Simulation summary

[r2SCAN+rVV10] Te2Br2Cl2 (P1, no. 1): net moment = 0.0 μB/atom
[r²SCAN] BaPtIn6 (P4/mmm): net moment = 0.0 μB/atom